## orthorhombic Cl2 F2 Nb1 (Immm)
the Bethe-Salpeter equation (on r2SCAN's bands) results
ΔEST: 480.9 meV
BSE binding energy of the lowest singlet exciton: 2.074 eV